LDA predicts that tetragonal Ba2HfRuO6 [P4/mmm] (+1.6% biaxial strain parallel to (001), zero out-of-plane strain) (remark: not the ground state) has a calculated energy band gap of 0.00 eV.